Computed values

compound & space group & system & theory & remark & result \\
\hline
Ga2In2P3As & I-4m2 & - & PET-OMAD-S (machine-learned potential) & - & volume per atom 23 Å^3/atom \\
Sm$_{6}$O$_{6}$TeS$_{2}$ & P$\bar{3}$1m & - & HSE06 & - & maximum site-projected spin moment 4.903 μ_B \\
CdTeSe2 & C2/m & - & vdW-DF3-opt2 & - & D(E) averaged from about 0.2 eV below to about 0.2 eV above E$_{F}$ 0.154 states/eV per atom \\
MnPt6Ni & P4/mmm & - & PET-OMat-S (machine-learned potential) & - & compression modulus 194 GPa \\
Al$_{4}$PAsSb$_{2}$ & Cm & uniaxially strained by +3% along [001], zero transverse strain & GW (G₀W₀@r2SCAN) & - & calculated energy gap 1.6 eV \\
WTa$_{5}$Ag$_{2}$ & P$\bar{4}$m2 & - & GGA-PBEsol & - & compression modulus 210 GPa \\
V2MnIr9 & P4/mmm & - & SevenNet-0 (machine-learned potential) & not the ground state & Voigt–Reuss–Hill shear modulus 81.84 GPa; Young's modulus (Voigt–Reuss–Hill average) 221.5 GPa; C11 327.7 GPa; C12 217.9 GPa; C13 215.4 GPa; C33 309.0 GPa \\
W$_{2}$NiPt & Pmmm & - & r²SCAN & - & heat of formation 0.0 eV atom⁻¹ \\
Pd$_{4}$Ag$_{2}$ZnHg & P4/mmm & - & PET-MAD-S 1.6 (machine-learned potential) & - & Voigt–Reuss–Hill shear modulus 35.71 GPa; Young's modulus (Voigt–Reuss–Hill average) 97.78 GPa; C11 162.9 GPa; C12 85.58 GPa; C13 119.8 GPa; C33 147.9 GPa \\
CrMnSe$_{4}$ & C2/m & - & HSE06 & doubtful: it includes the strain energy of another functional's geometry & heat of formation -0.6 eV atom⁻¹ \\
ZnSnS$_{2}$ & Pmmm & - & PET-OMat-S (machine-learned potential) & - & volume per atom 21 Å^3/atom \\
Sc$_{2}$In$_{2}$P$_{3}$F$_{3}$ & C2 & +3% uniaxial deformation along [010] & r²SCAN & - & volume per atom 20 Å^3/atom \\
Ca$_{4}$RuO$_{6}$ & R$\bar{3}$c & -2.4% uniaxial deformation along [0001] & TM & - & D(E) averaged from about 0.4 eV below to about 0.4 eV above E$_{F}$ 0.172 states/eV per atom; spin polarization near the Fermi level -90.99 %; maximum site-projected spin moment 1.406 μ_B \\
TiSi$_{2}$O$_{6}$ & C2 & sheared by +3.6% between the [001] and [010] axes & r²SCAN & doubtful & hole effective mass (harmonic mean over directions) 2.449 m₀ \\
TiMoN2 & R-3m & - & LDA (VWN) & - & D(E) averaged from about 0.2 eV below to about 0.2 eV above E$_{F}$ 0.558 states/eV per atom; average electron speed at the Fermi level 5.251 10⁵ m/s \\
La$_{4}$PdPt$_{3}$Si$_{4}$ & C2 & ε$_{biax}$ = -1% in the (001) plane & PET-OMat-S (machine-learned potential) & - & energy difference ΔE with respect to the unstrained lattice 1.749 meV atom⁻¹; average in-plane normal stress (+ tensile, − compressive) -1.305 GPa \\